Computed values

| crystal | symmetry | system | functional | remark | result |
|---|---|---|---|---|---|
| amorphous InGaZnO_x (In/Ga/Zn molar ratio 3/1/1) | - | O atom (bonded to 2 In and 1 Ga; 3.82 Å from the defect) at interstitial H (charge +1; as a hydroxyl; nearest metals Ga at 2.5 Å, Zn at 2.6 Å, In at 2.7 Å, In at 2.9 Å and In at 3.1 Å) | HSE06 on r2SCAN geometries | such values missed their lab check; a learned potential made the glass; the sign means little, as η is near 1 | ¹⁷O QCC (C_Q) 3.79 MHz |
| low-density amorphous InGaZnO4 (4.75 g/cm³) | - | O atom (bonded to 1 Ga and 2 Zn; 3.64 Å from the defect) at interstitial H (charge +1; as a hydroxyl; nearest metals Ga at 2.4 Å, In at 2.7 Å, Ga at 3.3 Å, Zn at 3.5 Å and Ga at 3.7 Å) | r2SCAN | not checked against measurements; a learned potential made the glass; without the cell's charged background, about 0.2 eV higher per unit of positive charge; with the core hole its sign may differ | initial-state oxygen 1s core-electron binding energy minus its mean value in the film without defects -0.04 eV; initial-state ΔBE(O 1s) vs. the same atom without the defect 0.02 eV |
| amorphous indium-zinc oxide (2:1 In:Zn) | - | Zn atom (bonded to 4 O at 1.93 to 1.98 Å), defect-free, melt-quenched sample 2 | r2SCAN | such values missed their lab check; a learned potential made the glass | ⁶⁷Zn quadrupole coupling constant (C_Q) 12.1 MHz; ηQ 0.63 |
| glassy Si4O5N2 | - | one NO molecule, energetically preferred site in one glass model, centered 2.94 Å from the nearest atom of the unperturbed network, closest approach N–O at 2.77 Å, guest at rest | r2SCAN+rVV10 | a learned potential made the glass; the search can miss sites where the gas takes an electron or reacts | net Bader charge on the molecule -0.03 e; molecular spin population as a fraction of that of the isolated molecule 0.97; guest molecule bond length 1.166 angstrom; maximum displacement magnitude among the glass matrix atoms 0.04 angstrom; distortion energy of the glass matrix 0.00 eV |
| ordered Hf0.5Zr0.5O2 | No. 7 | Ge-on-Hf substitution (GeHf), polar orthorhombic phase, Hf and Zr in alternate (001) planes, charge 0, atom: O with 1 Ge at 1.86 Å, 1 Hf at 2.22 Å and 1 Zr at 2.26 Å, 1.9 Å from the defect | HSE06 ΔSCF on r2SCAN geometries | such values missed their lab check | ΔEB(O 1s) relative to the same site in the perfect lattice 0.28 eV; O 1s core-level binding energy shift relative to the average over O sites in the perfect crystal 0.04 eV |
| Si–N bond-breaking reaction between OH⁻ and a cluster mimicking silicon nitride (Si(NHSiH3)2(NH2)-NHSiH3) under aqueous conditions | - | 1 M etchant, 3 more waters treated explicitly, associative channel | PBE0-D3(BJ)/SMD//B3LYP-D4 | this method missed its lab check; ωB97M-V's Si-N barriers are far below those from measured etch rates | Gibbs free energy barrier at 25 °C (largest rise from the reactants or any preceding minimum) 57.6 kJ mol⁻¹; base-10 logarithm of the per-bond Eyring rate in s⁻¹ at 25 °C and an etchant concentration of 1 mol L⁻¹ 2.7 |
| first intermediate in the aqueous cleavage of the Si-O bond of Si(OH)3-OAs(OH)2 (a cluster model of arsenic-doped oxide) by water | - | 3 further explicit waters, in pure water, associative path; at this point: adduct | ωB97M-V/SMD//B3LYP-D4 | - | Wiberg index of the scissile Si–O bond to the leaving group 0.60; intrinsic atomic orbital partial charge on the central silicon atom 1.85 e; IAO atomic charge on the departing O atom -0.96 e |
| P42/nmc-phase Hf0.5Zr0.5O2 whose cation sites are 3.12% Ba and whose O sites are 1.56% vacant, the vacancies compensating the dopant | - | εxx = εyy = -2% referred to the polar phase's (111) plane, this phase's own lowest-energy orientation, one SQS realization, Zr16Hf15BaO63 | r2SCAN+rVV10 | not checked against measurements; the tetragonal cell is distorted, and is tetragonal only on average | shortest pseudocubic lattice parameter 5.107 angstrom; intermediate pseudocubic lattice constant 5.119 angstrom; pseudocubic long-axis length 5.186 angstrom |
| ZnCl + CH3Cl abstraction channel of the gas-phase ZnCl2 + CH3 reaction | - | - | PBE0-D3(BJ)//ωB97X-D3(BJ) | the same calculation in ωB97M-V missed its lab check on activation energies | enthalpic barrier at 298 K from infinitely separated reactants along the doublet reaction path 78.9 kJ mol⁻¹ |
| sinoite (N2OSi2) | - | missing N atom next to the H interstitial (V_N–H_i), charge -1, spin 1/2, about C1 symmetry, nucleus: N with 3 Si at 1.71 to 1.78 Å, 3.21 Å from the atom with the most spin | HSE06 | this charge is never the stable one | p contribution to the site's PAW-sphere spin magnetisation 0.025 electrons |
| Ir(111), with a quarter layer of O in fcc hollows (2×2) | - | surface O atom (bonded to Ir, and to C of the adsorbate; 0.7 Å above the adsorbate-free surface's top heavy atom) beside reacted Mo(CO)6 (split into C5MoO5 (on Ir and O) and CO (on Ir)), coverage 0.98 per nm² | r2SCAN+rVV10 | other products may be lower | internuclear distance of the oxygen-iridium bond 2.06 angstrom; O–C bond length to the adsorbate 1.27 angstrom |
| gaseous HfCl2(OMe)2 | - | name: dichlorodimethoxohafnium | ωB97M-V//ωB97X-D3(BJ) | - | O 2p component of the MO emptied upon vertical ionization 68 %; H 1s component of the MO emptied upon vertical ionization 13 %; Cl 3p component of the MO emptied upon vertical ionization 10 %; C 2p component of the MO emptied upon vertical ionization 7 %; rms radius of the orbital vacated by ionization without geometry relaxation 2.3 angstrom |